DFT results

Compound, Space group, Functional, Calculated E_gap [eV]
K2SrPbGe2O7, P3, hybrid DFT (HSE06), 4.77
Cu₄P₃S₄, "P1̄, #2", hybrid DFT (HSE06), 2.00